Mg4ZnHgAs4 [P3m1, No. 156], -4.5% uniaxial strain along [0001], other dimensions held
functional: TASK
onset of the high-absorption region (α ≥ 10/μm): 2.293 eV
reflectivity at 589 nm: 32.77 %
refractive index at a wavelength of 589 nm: 3.661
absorption index k at 589 nm: 0.241
refractive index at a wavelength of 193 nm: 1.753
absorption index k at 193 nm: 2.720

Sc2TaNbO8 [P2, No. 3]
functional: r²SCAN
onset of the high-absorption region (α ≥ 10/μm): 4.485 eV
reflectivity at 589 nm: 15.58 %
refractive index at a wavelength of 589 nm: 2.304
absorption index k at 589 nm: 0.000
refractive index at a wavelength of 193 nm: 2.357
absorption index k at 193 nm: 1.607

Ag2HgSiS4 [Pmn21]
functional: r²SCAN
onset of the high-absorption region (α ≥ 10/μm): 2.439 eV
reflectivity at 589 nm: 24.39 %
refractive index at a wavelength of 589 nm: 2.929
absorption index k at 589 nm: 0.240
refractive index at a wavelength of 193 nm: 2.165
absorption index k at 193 nm: 1.523

In3Al3P2As4 [P3m1, No. 156]
functional: evGW0@r²SCAN
onset of the high-absorption region (α ≥ 10/μm): 2.813 eV
reflectivity at 589 nm: 28.78 %
refractive index at a wavelength of 589 nm: 3.308
absorption index k at 589 nm: 0.139
refractive index at a wavelength of 193 nm: 1.763
absorption index k at 193 nm: 2.889

Ca2MgSi2Se7 [P-42_1m, No. 113]
functional: r²SCAN
onset of the high-absorption region (α ≥ 10/μm): 3.562 eV
reflectivity at 589 nm: 18.30 %
refractive index at a wavelength of 589 nm: 2.495
absorption index k at 589 nm: 0.000
refractive index at a wavelength of 193 nm: 2.211
absorption index k at 193 nm: 1.714

Ag2CdSnTe4 [I-42m, No. 121], +1% uniaxial strain along [001]
functional: HSE
onset of the high-absorption region (α ≥ 10/μm): 1.461 eV
reflectivity at 589 nm: 28.17 %
refractive index at a wavelength of 589 nm: 2.913
absorption index k at 589 nm: 0.954
refractive index at a wavelength of 193 nm: 1.633
absorption index k at 193 nm: 2.020

SrAu2GeS4 [I222]
functional: r²SCAN
onset of the high-absorption region (α ≥ 10/μm): 2.779 eV
reflectivity at 589 nm: 22.65 %
refractive index at a wavelength of 589 nm: 2.816
absorption index k at 589 nm: 0.028
refractive index at a wavelength of 193 nm: 2.291
absorption index k at 193 nm: 1.633

Mg2Zn2SeTe3 [P-4m2]
functional: evGW0@PBEsol
onset of the high-absorption region (α ≥ 10/μm): 3.512 eV
reflectivity at 589 nm: 18.92 %
refractive index at a wavelength of 589 nm: 2.539
absorption index k at 589 nm: 0.000
refractive index at a wavelength of 193 nm: 2.179
absorption index k at 193 nm: 2.232

SrTaNO2 [Pmc21], -2% uniaxial strain along [010]
functional: HSE
onset of the high-absorption region (α ≥ 10/μm): 3.868 eV
reflectivity at 589 nm: 16.98 %
refractive index at a wavelength of 589 nm: 2.402
absorption index k at 589 nm: 0.000
refractive index at a wavelength of 193 nm: 2.280
absorption index k at 193 nm: 0.919

Ge2SeTe [Cm, No. 8]
functional: HSE
onset of the high-absorption region (α ≥ 10/μm): 1.597 eV
reflectivity at 589 nm: 45.21 %
refractive index at a wavelength of 589 nm: 4.889
absorption index k at 589 nm: 1.006
refractive index at a wavelength of 193 nm: 0.996
absorption index k at 193 nm: 2.478

Cs2PbZn2S4 [C2/m, No. 12], +0.8% biaxial strain in the (001) plane
functional: r²SCAN
onset of the high-absorption region (α ≥ 10/μm): 3.341 eV
reflectivity at 589 nm: 19.05 %
refractive index at a wavelength of 589 nm: 2.549
absorption index k at 589 nm: 0.001
refractive index at a wavelength of 193 nm: 1.747
absorption index k at 193 nm: 1.232

Al2GeS [I-42d, No. 122]
functional: HSE
onset of the high-absorption region (α ≥ 10/μm): 2.747 eV
reflectivity at 589 nm: 28.73 %
refractive index at a wavelength of 589 nm: 3.310
absorption index k at 589 nm: 0.004
refractive index at a wavelength of 193 nm: 1.820
absorption index k at 193 nm: 2.314